Calculated properties

[transition-state theory on rev-vdW-DF2//r²SCAN+rVV10 (no better than guessing on published processes)] bare cubic TaN(100), distorted versus methylated amorphous SiO2 (a model of SiOCH), with 2.8 Si-CH3 and 1.4 OH per nm², initial uptake of tricarbonyl(2,3-dimethylbutadiene)ruthenium with no inhibitor, precursor pressure of 10 Pa (remark: this method missed its lab check on sticking probabilities; first steps on ideal surfaces, not a film's selectivity; one patch of a glass that a learned potential made; the limits are for a further step that takes 1 s or no time; the slab may have a lower form; this approach missed its lab check on selectivity; uptake on SiOCH may be too low; uptake on TaN(100) may be too high): lower bound on log₁₀(r_TaN(100)/r_SiOCH) at 250 °C = 12.6, lower bound on log₁₀(r_TaN(100)/r_SiOCH) at 350 °C = 11.6, upper limit of log10 of the uptake rate on TaN(100) over that on SiOCH at 250 °C = 15.0, upper limit of log10 of the uptake rate on TaN(100) over that on SiOCH at 350 °C = 14.0